1. gas-phase dissociative ionization e⁻ + Si(NMe2)2(OMe) → Si(NMe2)(OMe) + NMe2⁺ + 2 e⁻: ωB97M-V//ωB97X-D3(BJ) (remark: not checked against measurements; a ground state's spin is unsure; the ion is taken intact, though it has a lower isomer) 0 K thermochemical threshold energy 10.55 eV
2. gas-phase ion-pair formation e⁻ + GeMe3(NEt2) → GeMe3⁻ + NEt2⁺ (rearranged) + e⁻: PBE0-D3(BJ)//ωB97X-D3(BJ) (remark: not checked against measurements) 0 K thermochemical threshold energy 7.09 eV
3. gas-phase dissociative electron attachment e⁻ + MoCpCl(CO)3 → MoCl(CO)3⁻ + Cp: PBE0-D3(BJ)//ωB97X-D3(BJ) (remark: not checked against measurements) 0 K thermochemical threshold energy -0.15 eV
4. gas-phase electron-impact dissociative ionization e + SeH(SH) → SeH⁺ + SH + 2e: PBE0-D3(BJ)//ωB97X-D3(BJ) (remark: not checked against measurements) 0 K thermochemical threshold energy 12.18 eV
5. gas-phase dissociative electron attachment e⁻ + Te(iPr)Cl → TeCl + iPr⁻: PBE0-D3(BJ)//ωB97X-D3(BJ) (remark: not checked against measurements) 0 K thermochemical threshold energy 2.46 eV
6. the gas-phase dissociative ionization e⁻ + WF(OH) → WF⁺ + OH + 2 e⁻: r2SCAN-D4//ωB97X-D3(BJ) (remark: not checked against measurements; a ground state's spin is unsure) 0 K thermochemical threshold energy 13.05 eV
7. gas-phase ion-pair dissociation e⁻ + SeOF → SeF⁺ + O⁻ + e⁻: ωB97M-V//ωB97X-D3(BJ) (remark: not checked against measurements) 0 K thermochemical threshold energy 12.59 eV
8. gas-phase dissociative electron attachment e⁻ + GaH2Me → GaHMe + H⁻: CCSD(T)//ωB97X-D3(BJ) (remark: not checked against measurements) 0 K thermochemical threshold energy 2.73 eV
9. gas-phase ion-pair formation e⁻ + SiCl(OMe) → SiCl⁺ + OCH3⁻ + e⁻: B2GP-PLYP-D3(BJ)//ωB97X-D3(BJ) (remark: not checked against measurements) 0 K thermochemical threshold energy 10.58 eV
10. the gas-phase dissociative ionization e⁻ + LaOCl → LaCl + O⁺ + 2 e⁻: PBE0-D3(BJ)//ωB97X-D3(BJ) (remark: not checked against measurements; a ground state's spin is unsure) 0 K thermochemical threshold energy 21.30 eV
11. the gas-phase dissociative electron attachment e⁻ + SiFI2 → SiFI + I⁻: r2SCAN-D4//ωB97X-D3(BJ) (remark: not checked against measurements) 0 K thermochemical threshold energy -1.30 eV
12. the gas-phase ion-pair formation e⁻ + AsH2Me → AsHMe⁺ + H⁻ + e⁻: CCSD(T)//ωB97X-D3(BJ) (remark: not checked against measurements) 0 K thermochemical threshold energy 10.86 eV
13. the gas-phase dissociative ionization e⁻ + SiF(OMe)3 → Si(OMe)3⁺ + F + 2 e⁻: r2SCAN-D4//ωB97X-D3(BJ) (remark: not checked against measurements) 0 K thermochemical threshold energy 13.09 eV
14. Ga⁺ + PH$_3$ + 2e⁻ product channel in the electron ionization of gas-phase Ga(PH$_3$): B2GP-PLYP-D3(BJ)//ωB97X-D3(BJ) (remark: not checked against measurements) 0 K thermochemical threshold energy 6.20 eV
15. dissociative electron attachment to gas-phase Ni(CO)$_3$(NH$_3$) producing Ni(CO)$_3$⁻ and NH$_3$: B2GP-PLYP-D3(BJ)//ωB97X-D3(BJ) (remark: not checked against measurements; spin-contaminated) 0 K thermochemical threshold energy 0.16 eV
16. the gas-phase dissociative ionization e⁻ + RhCl2Br → RhClBr⁺ + Cl + 2 e⁻: CCSD(T)//ωB97X-D3(BJ) (remark: not checked against measurements; a ground state's spin is unsure) 0 K thermochemical threshold energy 11.97 eV
17. dissociative attachment process e + SbH$_2$Cl → Cl + SbH$_2$⁻ in the gas phase: ωB97M-V//ωB97X-D3(BJ) (remark: not checked against measurements) 0 K thermochemical threshold energy 1.88 eV
18. gas-phase dissociative electron attachment e⁻ + NHSiMe3 → SiMe3 + NH⁻, parent molecule: trimethylsilylaminyl radical: B2GP-PLYP-D3(BJ)//ωB97X-D3(BJ) (remark: not checked against measurements) 0 K thermochemical threshold energy 3.62 eV
19. dissociative electron attachment to gas-phase MoCl$_3$(NH$_2$) yielding Cl⁻ and MoCl$_2$(NH$_2$): CCSD(T)//ωB97X-D3(BJ) (remark: not checked against measurements) 0 K thermochemical threshold energy -0.21 eV
20. gas-phase DI channel e⁻ + H$_2$NO → 2e⁻ + NH$_2$⁺ + O: CCSD(T)//ωB97X-D3(BJ) (remark: not checked against measurements) 0 K thermochemical threshold energy 14.82 eV
21. the gas-phase dissociative electron attachment e⁻ + Y(EtCp)2 → Y(EtCp) + EtCp⁻: PBE0-D3(BJ)//ωB97X-D3(BJ) (remark: not checked against measurements; a ground state's spin is unsure) 0 K thermochemical threshold energy 2.60 eV
22. gas-phase dissociative electron attachment e⁻ + GaH2(NMe2) → GaH2⁻ + NMe2: r2SCAN-D4//ωB97X-D3(BJ) (remark: not checked against measurements) 0 K thermochemical threshold energy 2.12 eV
23. gas-phase dissociative ionization e⁻ + Mo(CO)3(CNMe) → Mo(CO)2(CNMe) + CO⁺ + 2 e⁻, CNMe: methyl isocyanide: B2GP-PLYP-D3(BJ)//ωB97X-D3(BJ) (remark: not checked against measurements) 0 K thermochemical threshold energy 15.92 eV
24. dissociative attachment process e + POBr$_3$ → O + PBr$_3$⁻ in the gas phase: PBE0-D3(BJ)//ωB97X-D3(BJ) (remark: not checked against measurements) 0 K thermochemical threshold energy 3.25 eV